Calculated properties

[Mo(C₆H₅O₇)(H₂O)₃] in water, octahedral, quartet, ligand bound by 1 alcohol O and 2 carboxyl O, protonated at carboxyl O; ligand, in any protonation state: citrate by B3LYP-D4/C-PCM with no outer waters → bond length from Mo to the ligand's alcohol O 2.027 Å, shortest bond length from Mo to the ligand's carboxyl O 2.069 Å, longest bond length from Mo to the ligand's carboxyl O 2.077 Å, shortest bond length from Mo to water 2.196 Å, longest bond length from Mo to water 2.214 Å
parallel bilayer of GaSe-type AlSe on PtSe2 sliding from AbC AbbA to AbC BccB stacking, sites lettered from the bottom, anions in capitals, strained to a common lattice by r²SCAN+rVV10 (remark: not checked against measurements) → lattice constant 3.714 Å, biaxial strain of the PtSe2 layer 0.73 %, biaxial strain of the GaSe-type AlSe layer -0.73 %, change in the electrostatic potential step (vacuum above minus below) -90.7 mV, switchable 2D polarization (half the magnitude of the change in the vertical dipole per area) 0.402 pC/m, interlayer binding energy (in AbC BccB stacking) 15.98 meV/Å²
solid Hf(C9H16NO2)2(NEt2)2 (C9H16NO2 has SMILES COCCCN=C(C)C=C(C)[O-]), molecular crystal, space group C2/c, 2 formula units per primitive cell, hypothetical packing copied from the Zr analogue by rev-vdW-DF2 (remark: this method missed its lab check on differences between like compounds; this functional's sublimation energies depend on the pseudopotentials) → static sublimation energy (no vibrations) 161.1 kJ/mol, sublimation enthalpy at 298 K (estimated as the static energy minus 2RT) 156.1 kJ/mol, energy to separate the crystal into unrelaxed molecules 170.4 kJ/mol, energy change of a free molecule on relaxing from its shape in the crystal -9.4 kJ/mol
a-SiO₂ with surface Si–CH₃ groups (4.1 nm⁻²), recoil ejection of Si(CH3)2 from the surface, kick along the outward normal to the group Si(CH3)2 as a whole, which has 2 Si-O bonds to the surface and whose Si lies 2.64 Å below the highest atom, 1.45 nm² cell at 0 K, one trajectory after a recoil of 15.83 eV, the departing fragment being the kicked atoms with any ligands that hung on them, less any that have broken away by r²SCAN molecular dynamics (remark: a learned potential made the glass) → rise of the departing fragment (at 72.18 fs) 3.50 Å, rise of the departing fragment (at 89.35 fs) 4.02 Å, rise of the departing fragment (at 116.35 fs) 4.52 Å, rise of the departing fragment (at 150.71 fs) 5.01 Å, rise of the departing fragment (at 189.79 fs) 5.51 Å, rise of the departing fragment (at 233.27 fs) 6.00 Å
bixbyite indium oxide in Ia-3, #206, pair made of Mg incorporated on the In sublattice and F in an interstitial position, charge -1, spin 1/2, on the In site with 6 O at a mean 2.18 Å, about C1 symmetry, nucleus: Mg with 6 O at 2.01 to 2.20 Å, part of the defect, 2.01 Å from the atom with the most spin by r²SCAN on HSE06 geometries (remark: a lower, rearranged state exists) → quadrupole coupling eQVzz/h of ²⁵Mg -8.29 MHz, net spin on the atom (in its Voronoi cell) -0.005 electrons
bare ZnO(10-10) in the wurtzite structure, ordered monolayer of the phosphonic acid C2H7O3P (R-PO(OH)2 → RPO3H* + H*, R = ethyl, H* on a surface anion), 2.39 molecules per nm², 2 per cell by r²SCAN+rVV10 on rev-vdW-DF2 geometries (remark: this kind of calculation missed its lab check; such changes were mostly too negative; protons moved, so the layer isn't quite the equation's product) → change in work function on coating (the step in the vacuum level, with no band bending) -0.09 eV
polar orthorhombic (Pca21) Hf₀.₅Zr₀.₅O₂ with Mg on 6.25% of the cation sites and Nb on 12.5% of the cation sites, stress-free, one quasi-random Hf13Zr13Nb4Mg2O64 cell, single domain, axis 1 the long one and 3 along the polarization as counted from fluorite by GGA-PBEsol (remark: not checked against measurements) → piezoelectric constant e33 -1.47 C/m², piezoelectric constant e31 -2.09 C/m², piezoelectric constant e32 -1.74 C/m², piezoelectric constant e15 -0.27 C/m², piezoelectric constant e24 0.75 C/m²
bare, unpassivated amorphous InGaZnO₄, N atom (bonded to 2 C and Ta, and to Zn of the surface) of intact adsorbed Ta(NMe2)5, coverage 0.86 per nm² by HSE06 ΔSCF on r²SCAN+rVV10 geometries (remark: not checked against measurements; one small patch, and a learned potential made the glass; partly dissociated, with a bond stretched by over 18%; at best metastable, as a reacted form is lower; a bond of the surface opens) → core-level N 1s binding-energy shift (relative to N bonded to 2 C and Ta in gaseous Ta(NMe2)5, a mean over 5 such atoms) 0.84 eV
near-interface V_Ga for SiO₂ on polar-face GaN, 3.9 Å into the GaN from interface 2, the N face, (000-1), of GaN against SiO2, at a site bonded to 4 N by TASK (remark: one site in one model; one charge is only metastable; the defect moves or rebonds away from this site; not converged with the cell's size; an unsure charge correction; the same calculation in HSE06 missed its lab check) → transition level above valence band of GaN (+4/+3) -0.36 eV
O_i near the interfaces of the Hf₀.₅Zr₀.₅O₂/SiO₂/Si(001) stack, 1.5 Å into the amorphous SiO2 from interface 3, the second interface of SiO2 with Hf0.5Zr0.5O2, bonded to 1 O + 1 Si at charge 0, bonded to 2 Si at charge -2, Fermi level at the VBM of Si, against O2 molecules by r²SCAN (remark: one site in one model; not checked against measurements) → formation energy (charge 0) 0.91 eV
gaseous MoO(NH2), name: amidooxomolybdenum by binary-encounter-Bethe (BEB) theory on G0W0 levels//ωB97X-D3(BJ) (remark: not checked against measurements) → peak total electron-impact ionization cross section 10.1 Å², electron energy at the peak of the ionization cross section 76 eV
vacancy-compensated Y-doped Pca2₁ HfO₂, Y on 6.25% of cation sites and vacancies on 1.56% of O sites, (111) film at -2% biaxial strain, one quasi-random Hf30Y2O63 cell, lowest unconstrained path found for polarization reversal in 32 formula units by r²SCAN (remark: not checked against measurements) → switching barrier 36.5 meV per formula unit
a free-standing (101) film of 8 cation layers cut from polar orthorhombic (Pca21) HfO2, polar axis c, with 1 × (F⁻ added on the positive face and O replaced by F on the negative face) per 36 Å² cell by one-shot HSE06 on r²SCAN+rVV10 orbitals and geometries (remark: not checked against measurements; the bare film is only metastable) → energy change from the bare film (per pair of charges put on the faces, taking up HF and giving off H2O, negative if favorable) -4.099 eV, change in ionisation energy from the bare film (from the bulk band edge, mean of both faces) 0.61 eV
nitrided SiO2 on the polar faces of 4H-SiC, C atom (bonded to 3 Si at 1.85 to 1.86 Å; 1.9 Å from the defect's centre; 3.6 Å into the 4H-SiC from the interface at the C face (000-1) of 4H-SiC) at interstitial H (charge 0; spin moment 1 μB; 2.1 Å into the 4H-SiC from the interface at the C face (000-1) of 4H-SiC) in a stack by HSE06 (remark: one small model of the interface) → intrinsic-atomic-orbital (IAO) charge of C (ground state) -0.87 e
third stable intermediate on the aqueous H₃PO₄ pathway for Si-O bond breaking in SiF₃-OSi(OH)₃ as a cluster model of SiO₂, 1 further explicit water, etchant at 1 mol/L, associative path; at this point: adduct by ωB97M-V/SMD//B3LYP-D4 → Si-O Wiberg bond order (bond to the leaving group) 0.34, intrinsic atomic orbital charge on the central Si 1.98 e, intrinsic atomic orbital charge on the leaving O -0.82 e
HZO (HfZrO₄) in Pc, #7, pair made of Y incorporated on the Zr sublattice and a missing O atom, on the O site with 1 Hf + 2 Zr neighbours at a mean 2.11 Å, net spin 0 μB at charge +1 and 1 μB at charge 0 by r²SCAN (remark: from an extrapolated curve; such barriers missed their lab check, and real ones can be far lower) → classical capture barrier from the configuration-coordinate curves (electron capture at charge +1) 0.02 eV
zinc sulfide (ZnS) in P6₃mc, #186, wurtzite structure, in tension along [0001], other stresses relaxed by r²SCAN → strain energy (at 13.3% tensile strain) 122.9 meV/atom, strain energy (at 15% tensile strain) 148.8 meV/atom
H-terminated Ge(001)-(2×1) except at the reaction site, reaction Ga(C2H5)3(g) → Ga(C2H5)2* + C2H5* (dissociative adsorption) at the two atoms of one dimer (bare Ge and bare Ge), 2.56 nm² cell by rev-vdW-DF2//r²SCAN+rVV10 (remark: not checked against measurements) → adsorption energy before reaction (negative if bound) -0.82 eV, reaction energy (from the separated reactants to the product) -2.11 eV
amorphous 1:3:6 indium-gallium-zinc oxide, In atom (neighbours O at 2.10, 2.11, 2.13, 2.21 and 2.29 Å; nearest metal Zn at 3.19 Å; 4.59 Å from the defect) at an O vacancy holding one H (charge 0; as H on metal; the missing O was bonded to 1 Ga and 3 Zn; nearest metals Zn at 1.5 Å, Zn at 1.9 Å, Zn at 2.3 Å, Ga at 2.5 Å and In at 3.6 Å) by LAK on r²SCAN geometries (remark: not checked against measurements; a learned potential made the glass; it may ionize in a larger cell; the isotropic part lacks core polarization; this form is never the stable one in HSE06) → isotropic ¹¹⁵In hyperfine coupling 160 MHz, principal ¹¹⁵In hyperfine value (smallest in size) 155 MHz, principal ¹¹⁵In hyperfine value (middle in size) 155 MHz, principal ¹¹⁵In hyperfine value (largest in size) 170 MHz
shorted metal-ferroelectric-metal structure of Pca2_1 Hf₀.₅Zr₀.₅O₂(001) with Ti-terminated TiN(111) as top and bottom electrodes, 8 cation planes thick, ordered alloy, rock-salt TiN strained to fit the film, single domain, polarization counted from cubic fluorite, with Al in place of all the outermost cations and 1/2 O removed for each outermost cation at its top interface, polarized away from the top interface, at the interface that the polarization points toward by r²SCAN+rVV10 (remark: not checked against measurements; the film became distorted at an interface; the film reconstructed here) → areal density of contacts from the film's O to the electrode's Ti 22.7 per nm², shortest length of contacts from the film's O to the electrode's Ti 2.08 Å, mean length of contacts from the film's O to the electrode's Ti 2.18 Å, areal density of contacts from the film's Hf to the electrode's Ti 12.6 per nm², shortest length of contacts from the film's Hf to the electrode's Ti 2.88 Å, mean length of contacts from the film's Hf to the electrode's Ti 3.28 Å
substitutional Ir on one Si site 3.2 Å below the Si-terminated Mo₃Si(110) surface by BEEF-vdW on rescaled rev-vdW-DF2 geometries (remark: the same calculation in rev-vdW-DF2 missed its lab check on pure metals) → substitution energy (Ir taken from solid Ir, Si returned to solid Si) 1.07 eV
reaction NO* → N* + O* on Al/Cu-terminated θ-CuAl2(101) by rev-vdW-DF2 → N-O distance in the transition state (breaking bond) 1.75 Å, magnitude of the transition state's imaginary frequency (rigid slab) 447 cm-1, net Bader charge on the adsorbate in the transition state -2.70 e, zero-point correction to the forward barrier -0.03 eV
InP (F-43m) with Ti replacing 3.12% of the In atoms (6.1×10²⁰ cm⁻³), periodic array of neutral dopants, at the undoped r2SCAN+rVV10 lattice, site symmetry -42m, no spin-orbit coupling by r²SCAN (remark: not checked against measurements; another form is close in energy, and other methods may prefer it) → share of the conduction band edge on Ti 0.3 %, spin splitting of the conduction band edge (minority minus majority) 0.004 eV
polar orthorhombic (Pca21) Hf₀.₅Zr₀.₅O₂ with Y on 6.25% of the cation sites and Ta on 6.25% of the cation sites, (001) film at -2% biaxial strain, one quasi-random Hf14Zr14Y2Ta2O64 cell by r²SCAN+rVV10 → mean polar displacement of the anions from their fluorite sites 0.300 Å